diamond cubic silicon, substitutional Se atom adjacent to a substitutional Au atom, charge +2, spin 1/2, about Cs symmetry, nucleus: Si with 4 Si at 2.35 to 2.36 Å, 3.74 Å from the atom with the most spin; HSE06 (remark: the isotropic part lacks core polarization); ²⁹Si HFC Axx (principal value of smallest magnitude): -6.48 MHz; median-magnitude eigenvalue of A(²⁹Si): -6.68 MHz; ²⁹Si HF tensor principal value Aii (largest in magnitude): -16.7 MHz
4H-silicon carbide, Mg incorporated on the Si sublattice adjacent to B incorporated on the C sublattice, 4H polytype, charge 0, spin 1/2, on the hexagonal site of Si and the quasi-cubic site of C, about C1 symmetry, nucleus: Si with 4 C at 1.86 to 1.89 Å, 1.86 Å from the atom with the most spin, the lower in isotropic coupling's size of 2 such; HSE06 (remark: this charge is never the stable one; the isotropic part lacks core polarization); ²⁹Si HFC Axx (principal value of smallest magnitude): 25.4 MHz; median-magnitude eigenvalue of A(²⁹Si): 25.5 MHz; ²⁹Si HF tensor principal value Aii (largest in magnitude): 26.9 MHz